PBEsol on HSE06 geometries run on alpha-quartz SiO2 in P3221, No. 154, vacancy-Sn pair (V(O)–Sn(Si)), -1 charge state, S = 1/2, symmetry close to C1 finished: N↑ − N↓ summed over all O atoms = 0.34 electrons, N↑ − N↓ summed over all Si atoms = 0.33 electrons, N↑ − N↓ summed over all Sn atoms = 0.33 electrons